PBEsol gives a vanadium dopant on a tin site in strontium orthostannate (space group Cmce) (1 in 4) a total spin moment m_s of the cell of 1 Bohr magnetons and a maximum spin magnetic moment on a single atom of 0.800 Bohr magnetons.
AM05 gives Cs4In2SeCl9 (space group Cm) (far pair) a total spin moment m_s of the cell of 2 Bohr magnetons and a maximum spin magnetic moment on a single atom of 0.507 Bohr magnetons.
r2SCAN+rVV10 gives a lead dopant on an aluminum site (Pb_Al) (site 3 of 4) in GaAlP₂ (space group P3m1) (1 in 16) (remark: doubtful: the moment doesn't fit the electron count, so bands are partly filled on this k-mesh) a total spin moment m_s of the cell of 0.555 Bohr magnetons and a maximum spin magnetic moment on a single atom of 0.069 Bohr magnetons.
HSE06 predicts that a neutral palladium-on-nickel antisite defect (Pd_Ni) in Pd₃Ni (space group P4/mmm) (32-atom cell) (remark: doubtful: the run may have ended in a false, metastable or unconverged electronic or spin state) has a total spin moment m_s of the cell of 14.86 Bohr magnetons and a maximum spin magnetic moment on a single atom of 1.378 Bohr magnetons.
PBEsol gives a vanadium dopant on a cobalt site in chi-WCo₃ (1 in 18) (remark: doubtful) a total spin moment m_s of the cell of 2.122 Bohr magnetons.
HSE06 gives a rhodium dopant on a nickel site (Rh_Ni) (site 1 of 2) in SrNi₄O₈ (space group R3̄m) (1 in 8) a total spin moment m_s of the cell of 2.998 Bohr magnetons and a maximum spin magnetic moment on a single atom of 1.727 Bohr magnetons.
r2SCAN gives a neutral potassium vacancy defect (Vac_K) in KCNS (space group Pbcm) (32-atom cell) a total spin moment m_s of the cell of 0.997 Bohr magnetons and a maximum spin magnetic moment on a single atom of 0.071 Bohr magnetons.
r2SCAN+D3(BJ)-ATM predicts that an antimony dopant on a tin site (Sb_Sn) (6-fold site) in a sheet of tin sesquioxide (1 in 12) has a total spin moment m_s of the cell of 1 Bohr magnetons and a maximum spin magnetic moment on a single atom of 0.178 Bohr magnetons.
r2SCAN predicts that Ag substituting for Pt (11-fold site) in MnPt5P (space group P4/mmm) (1 in 20) (remark: doubtful) has a total spin moment m_s of the cell of 18.96 Bohr magnetons.
r2SCAN+rVV10 gives a silver dopant on a manganese site (Ag_Mn) in SrCaMnSe₃ (space group Cmcm) (1 in 6) (remark: not the ground state) a total spin moment m_s of the cell of 24 Bohr magnetons and a maximum spin magnetic moment on a single atom of 4.271 Bohr magnetons.
EV93 predicts that S substituting for Cl in FrCdCl3 (space group P63/mmc) (1 in 18) has a total spin moment m_s of the cell of 1.001 Bohr magnetons and a maximum spin magnetic moment on a single atom of 0.535 Bohr magnetons.
SOGGA11 gives an antimony dopant on a molybdenum site (Sb_Mo) (site 1 of 3) in WMo₃SSe₇ (space group Pm) (1 in 12) (remark: doubtful: the moment doesn't fit the electron count, so bands are partly filled on this k-mesh) a total spin moment m_s of the cell of 0.776 Bohr magnetons and a maximum spin magnetic moment on a single atom of 0.149 Bohr magnetons.
PBEsol predicts that W substituting for Al (4-fold site) in θ-Al2O3 (space group C2/m) (1 in 12) has a total spin moment m_s of the cell of 3 Bohr magnetons.
SCAN+rVV10 predicts that a neutral barium vacancy defect (Vac_Ba) in BaZnCr₂O₈ (space group R3̄) (48-atom cell) has a total spin moment m_s of the cell of 2 Bohr magnetons and a maximum spin magnetic moment on a single atom of 0.135 Bohr magnetons.
PBEsol predicts that a silicon dopant on a phosphorus site (Si_P) in palmierite-type Ba₃P₂O₈ (1 in 8) has a total spin moment m_s of the cell of 0.986 Bohr magnetons and a maximum spin magnetic moment on a single atom of 0.240 Bohr magnetons.
HSE06 gives a neutral Ca vacancy in CaTiF6 (space group R-3) (32-atom cell) a total spin moment m_s of the cell of 2 Bohr magnetons.
BLYP gives a cadmium dopant on an indium site (Cd_In) (site 2 of 5) in In₅GaP₃As₃ (space group Pm) (1 in 10) (remark: doubtful) a total spin moment m_s of the cell of 0.353 Bohr magnetons and a maximum spin magnetic moment on a single atom of 0.042 Bohr magnetons.
PBEsol gives a neutral phosphorus-on-indium antisite defect (P_In) (site 2 of 3) in In₃GaP₄ (space group I2₁2₁2₁) (32-atom cell) (remark: doubtful) a total spin moment m_s of the cell of 0.254 Bohr magnetons and a maximum spin magnetic moment on a single atom of 0.032 Bohr magnetons.
HSE06 predicts that a silicon dopant on a phosphorus site (Si_P) (site 4 of 8) in thallium pentaphosphide (space group Pmc2₁) (1 in 20) (remark: doubtful) has a total spin moment m_s of the cell of 0.000 Bohr magnetons and a maximum spin magnetic moment on a single atom of 0.000 Bohr magnetons.
PBEsol predicts that a neutral hafnium vacancy defect (Vac_Hf) in ScHfTaO₆ (space group P4₂nm) (36-atom cell) has a total spin moment m_s of the cell of 3.909 Bohr magnetons and a maximum spin magnetic moment on a single atom of 0.919 Bohr magnetons.
LDA gives a neutral chlorine vacancy defect (Vac_Cl) in Al₂Te₂ClI (space group Cm) (36-atom cell) a total spin moment m_s of the cell of 1 Bohr magnetons and a maximum spin magnetic moment on a single atom of 0.168 Bohr magnetons.
PBEsol predicts that Cu substituting for Pd (site 2 of 2) in Pd2P2O7 (space group C2/c) (1 in 8) has a total spin moment m_s of the cell of 1 Bohr magnetons and a maximum spin magnetic moment on a single atom of 0.603 Bohr magnetons.
mTASK predicts that a neutral potassium vacancy defect (Vac_K) in CsK₂RhO₂ (space group I4/mmm) (30-atom cell) has a total spin moment m_s of the cell of 9 Bohr magnetons and a maximum spin magnetic moment on a single atom of 1.278 Bohr magnetons.
r2SCAN+D3(BJ)-ATM gives a chlorine dopant on an oxygen site (Cl_O) (4-fold site) in BaCaCuBiO₅ (space group P4mm) (1 in 20) (remark: doubtful) a total spin moment m_s of the cell of 1.298 Bohr magnetons.